Relaxed structures from a DFT study of interstitial Ag in Al7BN8 (Cm)

They can include metastable forms and reference structures, such as a clean host or a free molecule. Learned potentials proposed many of the starting structures, and made any amorphous part.

A periodic cell (AgAl42B6N48, charge +5), relaxed in HSE06 with forces of up to 0.54 eV/Å left:
97
Lattice="9.7657 0 0.0055 4.8829 -9.1373 0.0027 -0.0177 0 -10.5579" pbc="T T T"
Al 4.892 -6.247 -10.535
N 12.827 -6.15 -10.534
Al 4.828 -3.057 -10.548
N 3.138 -0.061 -10.513
Al 9.734 -0.067 -10.541
Al 5.014 -0.045 -10.516
Al 2.482 -4.556 -9.875
N 5.469 -4.65 -9.786
Al 2.456 -1.538 -9.674
N 5.454 -7.718 -9.6
Al 7.337 -7.735 -9.616
N 10.348 -7.638 -9.596
Al 12.21 -7.623 -9.614
N 10.297 -4.669 -9.609
N 5.501 -1.616 -9.579
Al 7.381 -1.606 -9.646
N 10.351 -1.57 -9.628
Ag 8.115 -4.453 -8.641
Al 4.72 -4.796 -8.086
N 2.92 -4.379 -8.069
Al 4.831 -1.386 -7.907
N 7.923 -7.772 -7.79
Al 4.942 -7.692 -7.834
Al 9.819 -7.671 -7.838
Al 10.789 -4.698 -7.817
Al 9.975 -1.549 -7.836
N 2.99 -1.311 -7.795
N 12.798 -7.513 -7.718
N 8.052 -1.563 -7.718
N 6.75 -3.501 -7.245
N 5.514 -3.289 -7.166
N 5.479 -6.112 -7.037
N 10.458 -3.104 -6.969
Al 2.556 -2.909 -6.972
N 5.56 -0.053 -6.961
N 0.857 -0.014 -6.971
B 2.453 -0.013 -6.957
Al 12.271 -9.121 -6.91
Al 7.26 -6.352 -6.859
N 10.686 -6.284 -6.89
B 12.159 -6.562 -6.71
B 7.717 -2.553 -6.697
N 7.885 -9.133 -5.401
N 12.762 -6.169 -5.378
Al 4.887 -6.109 -5.273
N 3.136 -3.059 -5.256
N 7.994 -2.899 -5.324
N 12.918 -9.1 -5.217
N 8.003 -6.057 -5.243
Al 9.879 -6.113 -5.189
Al 9.899 -3.048 -5.219
Al 0.149 -0.001 -5.226
Al 4.892 -0.013 -5.238
Al 4.941 -3.04 -5.101
Al 2.501 -4.573 -4.358
N 5.535 -4.597 -4.386
N 10.368 -7.664 -4.31
Al 12.251 -7.673 -4.266
N 5.518 -7.579 -4.343
Al 7.384 -7.609 -4.34
N 10.41 -4.575 -4.347
Al 7.422 -4.532 -4.325
Al 2.521 -1.542 -4.349
N 5.547 -1.518 -4.33
N 10.43 -1.532 -4.331
Al 7.422 -1.391 -4.278
Al 4.942 -7.691 -2.584
Al 4.996 -4.596 -2.598
Al 9.847 -4.541 -2.572
N 7.992 -4.352 -2.575
Al 9.905 -1.51 -2.562
N 12.812 -7.731 -2.46
N 7.923 -7.62 -2.517
Al 9.867 -7.64 -2.534
N 3.094 -4.481 -2.537
N 3.094 -1.709 -2.539
Al 4.995 -1.565 -2.534
N 7.987 -1.205 -2.501
B 2.491 -3.034 -1.757
Al 7.482 -2.78 -1.808
B 12.25 -9.094 -1.682
N 5.795 -6.167 -1.695
N 10.404 -6.088 -1.72
Al 12.242 -6.098 -1.719
N 5.642 -3.116 -1.665
N 10.647 -3.049 -1.733
Al 2.525 -0.138 -1.672
N 0.698 -0.012 -1.682
N 5.733 -0.029 -1.7
B 7.273 -6.665 -1.602
Al 6.955 -4.685 -0.47
N 7.867 -6.316 -0.26
N 2.984 -3.024 -0.224
N 7.859 -0.032 -0.07
Al 9.76 -6.178 -0.013
N 7.992 -3.113 -0.025
Al 9.89 -3.093 -0.005

A periodic cell (AgAl42B6N48, charge +4, net moment 1 μB), relaxed in HSE06 with forces of up to 0.18 eV/Å left:
97
Lattice="9.7657 0 0.0055 4.8829 -9.1373 0.0027 -0.0177 0 -10.5579" pbc="T T T"
Al 4.829 -3.044 -10.553
Al 4.883 -6.234 -10.519
N 12.818 -6.152 -10.533
N 3.134 -0.052 -10.513
Al 9.735 -0.063 -10.537
Al 5.012 -0.045 -10.517
Al 2.495 -4.556 -9.86
N 5.449 -4.636 -9.782
Al 2.469 -1.529 -9.655
N 5.452 -7.712 -9.599
Al 7.336 -7.727 -9.611
N 10.344 -7.635 -9.598
Al 12.206 -7.628 -9.609
N 10.301 -4.668 -9.612
N 5.504 -1.602 -9.603
Al 7.378 -1.617 -9.632
N 10.358 -1.564 -9.624
Ag 8.146 -4.469 -8.632
N 2.92 -4.387 -8.059
Al 4.753 -4.719 -8.035
Al 4.89 -1.488 -7.884
Al 4.94 -7.684 -7.829
N 7.911 -7.749 -7.784
Al 9.809 -7.692 -7.837
Al 10.799 -4.695 -7.815
Al 9.961 -1.549 -7.831
N 3.016 -1.307 -7.792
N 12.793 -7.524 -7.719
N 8.046 -1.57 -7.713
N 6.771 -3.591 -7.238
N 5.452 -3.227 -7.101
N 5.46 -6.113 -7.034
N 10.46 -3.103 -6.967
Al 2.563 -2.903 -6.97
N 5.558 -0.067 -6.973
N 0.859 -0.015 -6.974
B 2.462 -0.008 -6.963
Al 7.254 -6.282 -6.88
N 10.684 -6.287 -6.898
Al 7.385 0 -6.914
B 12.157 -6.566 -6.715
B 7.7 -2.609 -6.713
N 7.888 -9.133 -5.399
N 12.758 -6.172 -5.378
Al 4.887 -6.11 -5.272
N 3.134 -3.059 -5.251
N 8.004 -2.888 -5.314
N 12.92 -9.099 -5.216
N 8.004 -6.053 -5.249
Al 9.878 -6.114 -5.195
Al 4.97 -3.073 -5.198
Al 9.897 -3.042 -5.217
Al 0.151 -0.003 -5.229
Al 4.896 -0.026 -5.249
Al 7.385 -7.603 -4.355
Al 2.508 -4.567 -4.36
N 5.533 -4.608 -4.376
N 10.416 -4.576 -4.351
Al 2.535 -1.547 -4.351
N 10.365 -7.668 -4.313
Al 12.249 -7.675 -4.27
N 5.517 -7.584 -4.34
Al 7.419 -4.52 -4.341
N 5.54 -1.539 -4.345
N 10.442 -1.528 -4.327
Al 7.415 -1.397 -4.29
Al 4.94 -7.687 -2.581
Al 4.997 -4.59 -2.604
Al 9.846 -4.541 -2.579
N 7.995 -4.357 -2.585
Al 4.995 -1.572 -2.556
Al 9.902 -1.507 -2.565
N 12.809 -7.73 -2.462
N 7.915 -7.61 -2.519
Al 9.86 -7.643 -2.538
N 3.091 -4.48 -2.53
N 3.093 -1.704 -2.532
N 7.982 -1.21 -2.506
B 2.49 -3.033 -1.753
Al 7.481 -2.789 -1.811
B 12.247 -9.1 -1.682
N 5.785 -6.164 -1.686
N 10.4 -6.089 -1.724
Al 12.239 -6.098 -1.719
N 5.64 -3.114 -1.668
N 10.644 -3.048 -1.734
Al 2.523 -0.131 -1.672
N 0.694 -0.011 -1.681
N 5.729 -0.031 -1.708
B 7.266 -6.647 -1.604
Al 6.948 -4.669 -0.442
N 7.861 -6.303 -0.258
N 2.981 -3.021 -0.218
N 7.86 -0.034 -0.069
Al 9.758 -6.177 -0.014
N 8.001 -3.108 -0.033
Al 9.896 -3.086 -0.001

A periodic cell (AgAl42B6N48, charge +3), relaxed in HSE06:
97
Lattice="9.7657 0 0.0055 4.8829 -9.1373 0.0027 -0.0177 0 -10.5579" pbc="T T T"
N 12.835 -6.15 -10.532
N 3.135 -0.013 -10.535
Al 5.011 -0.028 -10.531
Al 9.743 -0.046 -10.547
Al 7.086 -4.655 -10.315
Al 2.547 -4.536 -9.873
N 5.375 -4.612 -9.747
Al 2.481 -1.49 -9.667
N 5.457 -7.687 -9.625
Al 7.346 -7.675 -9.643
N 10.35 -7.626 -9.596
Al 12.216 -7.626 -9.603
N 10.371 -4.647 -9.606
N 5.506 -1.597 -9.64
Al 7.373 -1.603 -9.625
N 10.358 -1.549 -9.615
Ag 8.52 -4.229 -8.383
N 2.954 -4.341 -8.065
Al 4.762 -4.692 -7.983
Al 4.954 -1.544 -7.894
Al 4.954 -7.692 -7.847
N 7.874 -7.665 -7.786
Al 9.773 -7.694 -7.841
Al 10.923 -4.732 -7.793
Al 9.931 -1.56 -7.82
N 3.049 -1.284 -7.813
N 12.799 -7.576 -7.711
N 7.993 -1.668 -7.659
N 5.524 -3.245 -7.087
B 7.351 -9.106 -6.978
N 5.398 -6.137 -7.036
N 6.889 -3.927 -7.044
N 10.464 -3.125 -6.968
Al 2.575 -2.859 -6.978
N 5.551 -0.073 -6.994
N 0.854 -0.031 -6.989
N 10.715 -6.315 -6.9
Al 7.208 -6.053 -6.926
Al 7.378 -0.056 -6.9
B 12.168 -6.632 -6.694
B 7.669 -2.762 -6.629
N 7.89 -9.13 -5.422
N 12.756 -6.199 -5.366
Al 4.882 -6.133 -5.273
N 8.02 -6.063 -5.292
N 3.13 -3.058 -5.258
Al 4.894 -0.033 -5.271
N 12.918 -9.131 -5.2
Al 9.877 -6.13 -5.21
Al 4.985 -3.097 -5.233
Al 9.908 -3.049 -5.199
N 8.025 -2.908 -5.209
Al 0.153 -0.012 -5.236
N 5.524 -7.602 -4.359
Al 7.398 -7.589 -4.391
Al 2.511 -4.572 -4.365
N 5.511 -4.624 -4.375
Al 7.392 -4.581 -4.378
Al 2.541 -1.535 -4.357
N 5.527 -1.542 -4.368
N 10.379 -7.68 -4.328
Al 12.255 -7.703 -4.26
N 10.412 -4.594 -4.346
N 10.451 -1.53 -4.33
Al 7.402 -1.419 -4.254
Al 4.98 -7.665 -2.584
Al 9.844 -7.636 -2.556
N 7.928 -7.511 -2.56
Al 4.979 -4.591 -2.592
Al 9.85 -4.61 -2.576
Al 4.976 -1.556 -2.581
Al 9.886 -1.512 -2.567
N 12.826 -7.781 -2.463
N 7.927 -4.706 -2.53
N 3.063 -4.472 -2.534
N 3.068 -1.661 -2.538
N 7.963 -1.349 -2.465
B 7.357 -6.203 -1.8
N 10.606 -3.068 -1.757
B 2.479 -3.022 -1.778
Al 7.427 -3 -1.786
N 5.724 -6.127 -1.748
N 10.43 -6.116 -1.705
Al 12.263 -6.128 -1.719
N 5.591 -3.077 -1.727
N 0.686 -0.017 -1.693
Al 2.522 -0.017 -1.706
N 5.729 -0.029 -1.721
B 7.355 -0.015 -1.674
N 7.879 -6.214 -0.237
N 2.972 -2.995 -0.242
Al 4.848 -3.03 -0.052
N 7.864 -0.04 -0.059
Al 4.931 -6.214 -0.031
Al 9.771 -6.156 0.003
N 8.028 -3.091 -0.006
Al 9.939 -3.072 -0.01

A periodic cell (AgAl42B6N48, charge +2, net moment 1 μB), relaxed in HSE06 with forces of up to 0.23 eV/Å left:
97
Lattice="9.7657 0 0.0055 4.8829 -9.1373 0.0027 -0.0177 0 -10.5579" pbc="T T T"
N 3.155 -0.013 -10.554
Al 9.892 -9.119 -10.532
Al 5.009 -6.129 -10.535
N 12.921 -6.097 -10.549
Al 4.904 -3.055 -10.541
N 8.023 -3.055 -10.467
Al 9.944 -3.055 -10.549
Al 7.37 -4.72 -9.809
Al 7.37 -1.391 -9.809
Al 2.545 -4.593 -9.702
N 10.463 -4.612 -9.716
Al 2.546 -1.517 -9.701
N 10.464 -1.498 -9.716
N 5.505 -7.656 -9.613
Al 7.39 -7.693 -9.632
N 10.388 -7.591 -9.611
Al 12.273 -7.554 -9.629
N 5.506 -4.564 -9.609
N 5.507 -1.546 -9.609
N 8.153 -5.075 -8.142
N 8.155 -1.036 -8.139
Al 10.003 -4.746 -7.953
Al 10.005 -1.365 -7.953
Al 4.901 -4.65 -7.86
Ag 7.98 -3.056 -7.93
Al 4.901 -1.46 -7.859
N 7.935 -7.874 -7.77
Al 4.953 -7.599 -7.845
Al 9.836 -7.648 -7.843
N 12.818 -7.373 -7.767
N 3.008 -4.664 -7.807
N 3.009 -1.448 -7.807
N 10.272 -3.057 -7.063
N 5.765 -9.093 -6.974
B 7.356 -9.133 -6.968
Al 12.267 -8.988 -6.98
Al 7.385 -6.258 -6.983
N 10.647 -6.153 -6.97
N 5.554 -6.087 -6.971
B 12.237 -6.113 -6.965
Al 2.436 -3.055 -7.006
N 5.553 -0.022 -6.971
N 5.605 -3.053 -6.831
B 6.831 -3.054 -6.19
N 12.747 -6.081 -5.388
N 2.982 -0.031 -5.394
Al 4.99 -9.134 -5.255
Al 4.867 -6.103 -5.26
Al 9.872 -6.113 -5.251
Al 9.764 -3.055 -5.266
Al 4.867 -0.007 -5.259
N 7.991 -0.008 -5.251
N 7.99 -6.102 -5.25
N 2.984 -3.055 -5.246
N 7.769 -3.054 -5.183
Al 4.785 -3.055 -5.034
N 10.373 -7.65 -4.356
N 5.491 -7.596 -4.359
Al 7.369 -7.622 -4.368
Al 12.251 -7.627 -4.366
N 10.322 -4.555 -4.362
N 10.322 -1.555 -4.363
N 5.455 -4.605 -4.31
Al 12.199 -4.572 -4.338
Al 2.432 -1.539 -4.343
N 5.455 -1.505 -4.309
Al 7.324 -4.727 -4.225
Al 7.324 -1.382 -4.224
Al 4.954 -7.635 -2.585
Al 9.836 -7.612 -2.581
Al 9.842 -4.594 -2.562
Al 9.843 -1.516 -2.562
N 12.802 -7.739 -2.547
N 7.919 -7.507 -2.549
N 7.928 -4.721 -2.463
Al 4.938 -4.581 -2.519
N 3.028 -4.438 -2.523
N 3.028 -1.671 -2.524
Al 4.939 -1.528 -2.519
N 7.929 -1.387 -2.463
N 10.601 -3.055 -1.753
N 10.6 -9.129 -1.725
B 12.238 -9.07 -1.722
B 7.355 -6.177 -1.725
N 5.717 -6.118 -1.729
N 10.442 -6.11 -1.731
Al 12.273 -6.102 -1.705
B 2.469 -3.054 -1.738
N 5.565 -3.055 -1.696
Al 7.399 -3.054 -1.686
N 0.676 0.001 -1.737
Al 2.508 -0.007 -1.71
N 12.769 -9.047 -0.223
N 7.885 -6.201 -0.227
N 3.038 -3.054 -0.16
Al 4.91 -9.13 -0.021
Al 9.792 -6.118 -0.018

A periodic cell (AgAl42B6N48, charge +1), relaxed in HSE06 with forces of up to 0.17 eV/Å left:
97
Lattice="9.7657 0 0.0055 4.8829 -9.1373 0.0027 -0.0177 0 -10.5579" pbc="T T T"
Al 4.959 -6.086 -10.518
Al 9.718 -6.091 -10.515
N 12.842 -6.09 -10.515
Al 9.841 -3.054 -10.515
Al 4.835 -3.049 -10.518
N 7.959 -3.049 -10.518
N 2.971 -0.001 -10.482
Al 9.723 -0.002 -10.539
N 7.724 -0.001 -10.445
Al 4.78 0 -10.306
N 5.408 -7.64 -9.621
Al 7.286 -7.628 -9.596
N 10.305 -7.579 -9.559
Al 2.454 -4.575 -9.636
Al 7.337 -4.565 -9.633
N 10.341 -4.592 -9.616
N 5.458 -4.547 -9.619
N 5.421 -1.559 -9.562
Al 2.404 -1.512 -9.599
N 10.291 -1.5 -9.618
Al 12.175 -7.484 -9.504
Al 7.292 -1.656 -9.507
N 7.876 -7.752 -7.771
Al 4.922 -7.598 -7.826
Al 9.787 -7.61 -7.778
N 3.002 -4.68 -7.814
Al 4.92 -4.582 -7.844
Al 9.802 -4.559 -7.841
N 7.885 -4.459 -7.812
Al 4.905 -1.529 -7.781
Al 9.805 -1.541 -7.823
N 2.994 -1.387 -7.774
N 12.774 -7.462 -7.737
N 7.891 -1.678 -7.74
N 5.522 -6.083 -6.987
Al 7.356 -6.091 -6.962
N 10.563 -6.074 -6.983
B 12.206 -6.023 -6.988
N 5.679 -3.065 -6.986
B 7.323 -3.115 -6.991
N 10.405 -3.056 -6.985
Al 2.472 -3.047 -6.965
N 0.803 -0.001 -7.018
B 2.436 -0.002 -6.99
N 5.53 -0.001 -6.961
Al 7.367 -0.001 -6.964
N 12.734 -5.995 -5.491
N 7.851 -3.145 -5.495
N 3.005 -0.001 -5.412
Al 4.874 -6.083 -5.269
Al 9.757 -3.057 -5.266
Al 0.154 -0.002 -5.258
N 8.018 -6.095 -5.246
Al 9.875 -6.068 -5.229
Al 4.992 -3.072 -5.232
N 3.135 -3.044 -5.25
Al 4.889 0 -5.243
N 8.011 -0.002 -5.222
Al 12.242 -7.484 -4.513
Al 7.358 -1.657 -4.517
N 5.563 -7.588 -4.41
Al 7.413 -7.601 -4.382
N 10.446 -1.552 -4.407
Al 2.529 -1.539 -4.385
N 10.373 -7.63 -4.309
N 5.487 -4.601 -4.315
Al 7.374 -4.631 -4.33
Al 2.491 -4.508 -4.332
N 10.37 -4.538 -4.312
N 5.489 -1.508 -4.312
N 13.016 -7.109 -2.851
N 8.132 -2.034 -2.857
Ag 7.896 -0.003 -2.687
Al 5.081 -7.486 -2.639
Al 9.963 -1.655 -2.636
Al 9.786 -7.563 -2.542
N 7.891 -7.531 -2.498
N 7.916 -4.83 -2.469
Al 4.935 -4.553 -2.544
Al 9.818 -4.587 -2.541
N 3.033 -4.311 -2.471
N 3.009 -1.611 -2.501
Al 4.903 -1.576 -2.545
N 5.747 -6.053 -1.681
B 7.343 -6.093 -1.678
N 10.422 -6.1 -1.669
Al 12.256 -5.938 -1.695
Al 7.373 -3.202 -1.699
N 10.63 -3.086 -1.677
B 2.459 -3.046 -1.681
N 5.539 -3.039 -1.672
N 0.558 -0.002 -1.745
Al 2.435 -0.002 -1.683
N 10.43 -9.136 -1.493
B 6.868 0 -0.991
N 7.849 -6.116 -0.088
N 2.967 -3.025 -0.089

A periodic cell (AgAl42B6N48, net moment 1 μB), relaxed in HSE06 with forces of up to 0.12 eV/Å left:
97
Lattice="9.7657 0 0.0055 4.8829 -9.1373 0.0027 -0.0177 0 -10.5579" pbc="T T T"
N 3.137 -0.01 -10.554
Al 9.883 -3.029 -10.542
Al 4.997 -0.027 -10.537
Al 12.255 -7.729 -9.813
Al 2.491 -4.462 -9.84
N 5.569 -7.643 -9.725
Al 7.418 -7.637 -9.686
N 5.584 -4.555 -9.74
Al 7.426 -4.562 -9.701
N 10.377 -7.602 -9.618
N 10.379 -4.588 -9.62
N 5.484 -1.563 -9.626
Al 7.373 -1.581 -9.641
Al 2.495 -1.484 -9.632
N 10.372 -1.496 -9.63
N 3.313 -3.999 -8.25
N 13.029 -8.138 -8.184
Al 5.065 -7.734 -7.954
Al 5.095 -4.448 -7.968
Ag 12.753 -6.071 -7.911
Al 4.916 -1.524 -7.854
Al 9.817 -1.532 -7.858
N 7.899 -7.705 -7.814
Al 9.807 -7.65 -7.83
N 7.883 -4.49 -7.82
Al 9.785 -4.538 -7.838
N 7.913 -1.788 -7.785
N 3.016 -1.28 -7.767
N 5.446 -6.092 -7.047
Al 7.325 -6.101 -6.99
Al 2.487 -2.967 -7.008
N 5.757 -3.014 -6.994
B 7.341 -3.046 -6.998
N 10.41 -3.044 -6.995
Al 7.375 -0.149 -7.025
N 0.863 -0.032 -7
B 2.457 -0.017 -6.999
N 5.538 -0.01 -6.99
N 10.396 -6.09 -6.817
B 11.702 -5.694 -6.224
N 7.849 -9.115 -5.395
N 7.854 -3.073 -5.398
Al 4.825 -6.089 -5.29
Al 9.74 -3.053 -5.28
N 3.12 -3.021 -5.267
Al 4.992 -3.04 -5.273
Al 0.093 -0.007 -5.283
Al 4.854 -0.009 -5.279
N 7.979 -0.013 -5.283
N 7.868 -6.098 -5.226
Al 9.679 -6.116 -5.082
N 12.63 -6.107 -5.15
N 5.424 -7.594 -4.375
Al 7.299 -7.606 -4.351
N 5.436 -4.591 -4.372
Al 7.308 -4.585 -4.352
Al 2.473 -1.524 -4.395
N 5.485 -1.501 -4.369
Al 7.361 -1.519 -4.391
N 10.359 -1.549 -4.375
N 10.313 -7.664 -4.314
Al 12.19 -7.734 -4.295
N 10.317 -4.544 -4.317
Al 2.444 -4.44 -4.289
Al 4.93 -7.641 -2.586
Al 4.938 -4.553 -2.582
N 3.02 -1.632 -2.572
Al 4.938 -1.537 -2.597
Al 9.819 -1.517 -2.599
N 7.905 -1.421 -2.569
N 12.781 -7.788 -2.506
Al 9.805 -7.627 -2.538
N 7.892 -7.483 -2.522
N 7.894 -4.713 -2.523
Al 9.806 -4.571 -2.537
N 3.024 -4.411 -2.509
N 5.704 -6.1 -1.777
B 2.463 -2.984 -1.754
B 7.344 -0.061 -1.751
B 7.34 -6.103 -1.743
N 10.431 -6.099 -1.719
Al 12.269 -6.099 -1.74
N 5.54 -3.04 -1.737
Al 7.374 -3.049 -1.715
N 10.577 -3.032 -1.745
N 0.655 -0.014 -1.744
Al 2.49 -0.007 -1.712
N 5.694 -0.021 -1.738
N 2.978 -2.961 -0.27
N 7.865 -0.091 -0.252
N 7.918 -6.104 -0.166
Al 5.052 -6.099 -0.016
Al 9.801 -6.097 0.006
N 12.915 -6.1 -0.01
Al 4.882 -3.05 -0.014
N 8.041 -3.047 -0.002
Al 0.006 -0.011 -0.021

A periodic cell (AgAl42B6N48, charge -1), relaxed in HSE06 with forces of up to 0.12 eV/Å left:
97
Lattice="9.7657 0 0.0055 4.8829 -9.1373 0.0027 -0.0177 0 -10.5579" pbc="T T T"
N 8.041 -3.045 -10.55
Al 9.794 -6.104 -10.539
N 12.909 -6.088 -10.536
Al 4.805 -3.065 -10.487
Al 9.901 -3.024 -10.545
N 3.142 -0.051 -10.536
Al 5.001 -0.038 -10.524
Al 12.254 -7.742 -9.798
Al 2.495 -4.412 -9.836
N 5.588 -7.654 -9.728
Al 7.433 -7.663 -9.675
N 5.638 -4.578 -9.744
Al 7.465 -4.566 -9.683
N 10.376 -7.609 -9.606
N 10.388 -4.586 -9.623
Al 2.55 -1.568 -9.579
N 5.515 -1.551 -9.622
Al 7.389 -1.578 -9.623
N 10.402 -1.508 -9.618
N 3.518 -3.511 -8.537
N 13.063 -8.194 -8.215
Al 5.068 -7.74 -7.958
Ag 12.866 -5.995 -8.036
Al 5.101 -4.393 -7.994
Al 4.864 -1.574 -7.869
N 7.881 -7.68 -7.798
Al 9.79 -7.663 -7.811
Al 9.842 -4.58 -7.821
N 7.917 -4.483 -7.797
N 7.936 -1.799 -7.763
Al 9.836 -1.533 -7.848
N 2.988 -1.195 -7.701
N 5.416 -6.067 -7.06
Al 2.524 -2.973 -7.073
B 7.325 -9.114 -6.962
Al 7.314 -6.078 -6.978
B 7.366 -3.057 -6.987
N 10.438 -3.059 -6.995
N 5.785 -3.018 -6.972
Al 7.366 -0.155 -7.031
N 0.846 -0.013 -6.974
N 5.525 -0.036 -6.993
N 10.335 -6.14 -6.768
B 11.742 -5.817 -6.408
N 7.837 -9.094 -5.368
N 7.863 -3.076 -5.378
Al 4.949 -9.135 -5.272
Al 4.773 -6.079 -5.302
N 3.105 -3.054 -5.301
Al 9.746 -3.056 -5.283
Al 4.983 -3.049 -5.272
Al 4.845 -0.015 -5.278
N 7.954 -0.005 -5.274
N 7.846 -6.094 -5.205
N 12.568 -6.111 -5.17
Al 9.673 -6.128 -5.064
N 5.398 -7.581 -4.371
N 5.42 -4.596 -4.362
Al 2.465 -1.533 -4.428
N 5.471 -1.514 -4.36
Al 7.348 -1.521 -4.389
N 10.349 -1.544 -4.382
N 10.292 -7.68 -4.289
Al 12.164 -7.719 -4.283
Al 7.279 -7.598 -4.33
Al 7.295 -4.586 -4.337
Al 2.423 -4.472 -4.305
N 10.304 -4.545 -4.317
Al 4.921 -7.644 -2.576
Al 4.929 -4.55 -2.567
N 3.008 -1.633 -2.611
Al 4.927 -1.554 -2.582
Al 9.806 -1.52 -2.606
N 7.891 -1.427 -2.565
N 12.775 -7.786 -2.494
Al 9.794 -7.637 -2.518
N 7.882 -7.492 -2.5
N 7.883 -4.715 -2.507
Al 9.793 -4.576 -2.541
N 3.013 -4.431 -2.536
N 5.699 -6.105 -1.768
B 2.442 -2.992 -1.804
N 10.552 -3.036 -1.769
B 7.338 -6.11 -1.728
N 10.429 -6.1 -1.711
Al 12.268 -6.095 -1.725
Al 7.352 -3.052 -1.689
N 5.516 -3.046 -1.692
B 7.34 -0.068 -1.741
N 0.65 -0.023 -1.74
Al 2.487 -0.034 -1.697
N 5.688 -0.03 -1.728
N 2.939 -2.968 -0.372
N 7.872 -0.094 -0.258
N 7.932 -6.117 -0.156
Al 5.075 -6.106 -0.005
Al 0.016 -0.024 -0.004

A periodic cell (AgAl42B6N48, charge +5), relaxed in DD-RSH-CAM with forces of up to 0.13 eV/Å left:
97
Lattice="9.7657 0 0.0055 4.8829 -9.1373 0.0027 -0.0177 0 -10.5579" pbc="T T T"
Al 4.833 -3.051 -10.553
Al 4.894 -6.242 -10.532
N 12.831 -6.147 -10.539
N 3.136 -0.06 -10.513
Al 9.735 -0.063 -10.541
Al 5.012 -0.037 -10.519
Al 2.49 -4.553 -9.877
N 5.463 -4.645 -9.79
Al 2.454 -1.536 -9.673
N 5.456 -7.714 -9.601
Al 7.338 -7.734 -9.616
N 10.35 -7.633 -9.598
Al 12.211 -7.619 -9.62
N 10.316 -4.668 -9.622
N 5.497 -1.606 -9.584
Al 7.377 -1.61 -9.649
N 10.352 -1.565 -9.629
Ag 8.121 -4.491 -8.614
Al 4.733 -4.788 -8.081
N 2.933 -4.375 -8.074
Al 4.828 -1.372 -7.913
N 7.931 -7.772 -7.795
Al 4.938 -7.689 -7.838
Al 9.828 -7.663 -7.838
Al 10.81 -4.687 -7.829
Al 9.976 -1.554 -7.837
N 2.993 -1.313 -7.79
N 12.798 -7.522 -7.715
N 8.055 -1.568 -7.714
N 6.718 -3.475 -7.228
N 5.5 -3.281 -7.165
N 5.48 -6.116 -7.034
N 10.469 -3.103 -6.97
Al 2.561 -2.913 -6.974
N 0.856 -0.011 -6.972
B 2.452 -0.023 -6.956
N 5.56 -0.048 -6.962
Al 12.269 -9.127 -6.911
N 10.696 -6.271 -6.898
Al 7.248 -6.397 -6.835
B 12.159 -6.573 -6.707
B 7.706 -2.547 -6.693
N 7.882 -9.134 -5.395
N 12.761 -6.177 -5.377
Al 4.882 -6.11 -5.271
N 3.131 -3.063 -5.253
N 7.998 -2.897 -5.329
N 12.916 -9.104 -5.218
N 8.006 -6.064 -5.241
Al 9.883 -6.112 -5.195
Al 9.9 -3.049 -5.225
Al 0.147 -0.001 -5.226
Al 4.89 -0.013 -5.24
Al 4.929 -3.041 -5.087
Al 2.497 -4.577 -4.357
N 5.534 -4.597 -4.386
N 10.411 -4.575 -4.354
N 10.366 -7.664 -4.312
Al 12.247 -7.679 -4.268
N 5.517 -7.581 -4.341
Al 7.383 -7.609 -4.326
Al 7.423 -4.532 -4.333
Al 2.515 -1.547 -4.348
N 5.546 -1.52 -4.333
N 10.428 -1.533 -4.332
Al 7.423 -1.395 -4.279
Al 4.937 -7.691 -2.581
Al 5 -4.595 -2.6
Al 9.853 -4.537 -2.578
N 8.003 -4.342 -2.591
Al 9.902 -1.51 -2.563
N 12.808 -7.733 -2.464
N 7.917 -7.621 -2.507
Al 9.863 -7.637 -2.537
N 3.099 -4.489 -2.538
N 3.093 -1.705 -2.538
Al 4.994 -1.563 -2.539
N 7.982 -1.213 -2.502
B 2.491 -3.031 -1.753
Al 7.48 -2.788 -1.807
B 12.249 -9.1 -1.685
N 5.796 -6.168 -1.688
N 10.402 -6.087 -1.726
Al 12.239 -6.102 -1.721
N 5.64 -3.114 -1.669
N 10.649 -3.046 -1.733
Al 2.519 -0.14 -1.669
N 0.693 -0.013 -1.684
N 5.73 -0.026 -1.702
B 7.269 -6.668 -1.592
Al 6.959 -4.675 -0.456
N 7.865 -6.307 -0.258
N 2.99 -3.021 -0.225
N 7.86 -0.032 -0.067
Al 9.765 -6.174 -0.019
N 7.999 -3.109 -0.029
Al 9.894 -3.091 -0.001
